DFT results

PBEsol gives a neutral H interstitial in La3Ti4O12 (space group Amm2) (38-atom cell) an electronic DOS in a window of about ±0.4 eV centered on the Fermi energy of 0.292 states/eV per atom.

PBEsol gives Cd replacing Al (Cd_Al) (4-fold site) in Al₅InBa₅ (space group P6̄m2) (1 out of 15) an electronic DOS in a window of about ±0.4 eV centered on the Fermi energy of 0.679 states/eV per atom.

r2SCAN+SOC gives Si replacing B (Si_B) in InSrB₂O₆ (space group R3̄) (1 out of 8) an electronic DOS in a window of about ±0.4 eV centered on the Fermi energy of 0.439 states/eV per atom.

HSEsol predicts that Pt₃TeSSe₄ (space group P3m1) has an electronic DOS in a window of about ±0.4 eV centered on the Fermi energy of 0.161 states/eV per atom.

AM05 predicts that Co₄IrTi (space group F4̄3m) has an electronic DOS in a window of about ±0.4 eV centered on the Fermi energy of 1.299 states/eV per atom, a spin polarisation of the electronic states near the Fermi level of -54.91 % and a largest local magnetic moment (spin contribution) of 1.495 μ_B.

PBEsol predicts that the neutral Ag vacancy (V_Ag) (site 1 of 2) in ZnAg₂FeO₄ (space group P2/m) (32-atom simulation cell) has an electronic DOS in a window of about ±0.4 eV centered on the Fermi energy of 0.364 states/eV per atom, a spin polarisation of the electronic states near the Fermi level of -60.54 %, a M_tot per cell of 8.82 μ_B and a largest local magnetic moment (spin contribution) of 1.724 μ_B.

HSE06 predicts that the neutral B vacancy (V_B) (6-fold site) in IrB₃ (space group P6̄m2) (72-atom simulation cell) has an electronic DOS in a window of about ±0.4 eV centered on the Fermi energy of 0.292 states/eV per atom.

PBEsol gives Rh replacing Si (Rh_Si) (6-fold site) in Pt₂Si₃ (space group P6₃/mmc) (1 out of 18) an electronic DOS in a window of about ±0.4 eV centered on the Fermi energy of 0.329 states/eV per atom.

vdW-DF-cx predicts that Ga₃Pt₄MgSr₂ (space group P4̄m2) has an electronic DOS in a window of about ±0.4 eV centered on the Fermi energy of 0.458 states/eV per atom.

r²SCAN predicts that a neutral Ag vacancy in NiAgAl3 (space group P3m1) (45-atom cell) has an electronic DOS in a window of about ±0.4 eV centered on the Fermi energy of 0.210 states/eV per atom.

rMS-RPBEl predicts that Ag substituting for Pt (site 1 of 4) in La3YPt8 (space group Cm) (1 in 24) has an electronic DOS in a window of about ±0.4 eV centered on the Fermi energy of 0.481 states/eV per atom.

rev-vdW-DF2 gives As substituting for P (site 1 of 3) in W2P3 (space group C2/m) (1 in 18) an electronic DOS in a window of about ±0.4 eV centered on the Fermi energy of 0.358 states/eV per atom.

HISS gives InHfSc₂ (space group P4/mmm) an electronic DOS in a window of about ±0.4 eV centered on the Fermi energy of 0.729 states/eV per atom.

LDA gives Ge replacing Al (Ge_Al) in AlZnMg₆ (space group P6̄m2) (1 out of 6) an electronic DOS in a window of about ±0.4 eV centered on the Fermi energy of 0.353 states/eV per atom.

optB88-vdW gives CuSnSb (space group P3m1) an electronic DOS in a window of about ±0.4 eV centered on the Fermi energy of 0.416 states/eV per atom.

optPBE-vdW gives the neutral Ta vacancy (V_Ta) (next to 7 Ru and 5 Si) in RuTaSi (space group P2₁/m) (36-atom simulation cell) an electronic DOS in a window of about ±0.4 eV centered on the Fermi energy of 0.651 states/eV per atom.

HSE12s predicts that Nb3Rh (space group Pm-3n) has an electronic DOS in a window of about ±0.4 eV centered on the Fermi energy of 0.546 states/eV per atom.

r2SCAN+SOC predicts that Ti replacing Hf (Ti_Hf) (site 3 of 4) in Hf₇C₂N₅ (space group I4/mmm) (14.3% Ti-doped) has an electronic DOS in a window of about ±0.4 eV centered on the Fermi energy of 0.256 states/eV per atom.

optB88-vdW gives Pd₂LuSi₂ (space group I4/mmm) an electronic DOS in a window of about ±0.4 eV centered on the Fermi energy of 0.474 states/eV per atom.

HSE06 predicts that the neutral Ni vacancy (V_Ni) (site 3 of 3) in trinickel silicide (Ni₃Si) (space group I4/mmm) (32-atom simulation cell) has an electronic DOS in a window of about ±0.4 eV centered on the Fermi energy of 0.519 states/eV per atom.

PBEsol predicts that the neutral Sn vacancy (V_Sn) (4-fold site) in AuIn₃Sn₂S₈ (space group R3m) (28-atom simulation cell) has an electronic DOS in a window of about ±0.4 eV centered on the Fermi energy of 0.264 states/eV per atom.

PBEsol predicts that Pb replacing Al (Pb_Al) (11-fold site) in δ-Ni₂Al₃ (1 out of 18) has an electronic DOS in a window of about ±0.4 eV centered on the Fermi energy of 0.277 states/eV per atom.

r²SCAN predicts that the neutral Pd vacancy (V_Pd) in AuPdZr₄ (space group P4/mmm) (24-atom simulation cell) has an electronic DOS in a window of about ±0.4 eV centered on the Fermi energy of 0.672 states/eV per atom.

r²SCAN gives V2MoSi (space group P42/mmc) (remark: doubtful: the average over energy may be far from the value at the Fermi level itself, and can even change the other way) an electronic DOS in a window of about ±0.4 eV centered on the Fermi energy of 0.742 states/eV per atom.